Calculated properties

Within PBEsol, a (11-20)-oriented surface of rhombohedral Co3Al4 [#160] (4.1 Å thin film) is found to have a density of states within about 0.2 eV of the Fermi energy of 1.025 states/eV per atom, an electron spin polarization in an energy window around EF of -43.58 % and a highest spin magnetic moment among all atomic sites of 1.665 μB.

Te_Se in rhombohedral TaMoS3Se [#160] (substitution level 1/4) was studied in HSE06+D3(BJ) (remark: doubtful: it includes the strain energy of another functional's geometry), where its substitutional energy equals 0.70 eV.

V_S⁰ (next to 2 Cd and 2 Zn) in rhombohedral Cd2ZnS2Se [#146] (48-atom simulation cell, with respect to the elemental phases) was studied in r²SCAN, where its E_form equals 2.97 eV.

Within WC, tetragonal NaMg2AlS4 [#121] is found to have a volume per atom of 22.6 Å³/atom.

AuCu2 [P63/mmc] was studied in PBEsol, where its density of states within about 0.4 eV of the Fermi energy equals 0.325 states/eV per atom.

A (001)-oriented surface of orthorhombic MoPt2 [#71] (12.4 Å thin film) was studied in PBEsol, where its surface energy per unit area equals 2.67 J m⁻².

Within GAM, the (001) surface of FePd5Cu6 [Immm] (11.5 Å film) is found to have a WF of 4.66 eV.

monoclinic VPtSe3Te [#6] was studied in r2SCAN+D3(BJ), where its volume per atom equals 22.2 Å³/atom.

A (10-10)-oriented surface of hexagonal MgZrAl [#189] (6.8 Å thin film) was studied in PBEsol, where its density of states within about 0.2 eV of the Fermi energy equals 1.085 states/eV per atom.

A (11-20)-oriented surface of hexagonal CaYPt4In2 [#187] (6.8 Å thin film) was studied in HSE12 (remark: doubtful), where its density of states within about 0.2 eV of the Fermi energy equals 0.294 states/eV per atom.

Within r²SCAN, orthorhombic Pt5In2Ga [#55] is found to have a formation enthalpy of -0.54 eV/atom.

orthorhombic CoNi5Cu10 [#65] was studied in r²SCAN, where its formation enthalpy equals 0.07 eV/atom.

Within TPSS, monoclinic diindium trisulfide [#9] is found to have a formation enthalpy of -0.56 eV/atom. When In2S3 (I41/amd) is measured, the formation enthalpy is -355.8 kJ/mol (298 K).

Within HSE06, hexagonal Hf4SnC2Se [#187] is found to have a calculated band gap of 0.00 eV.

The (100) surface of Co4Ni8Cu [C2/m] (11.6 Å film) was studied in EAM (force field), where its surface energy per unit area equals 2.22 J m⁻².

monoclinic VHf2SeS5 [#8] was studied in rVV10, where its volume per atom equals 21.7 Å³/atom.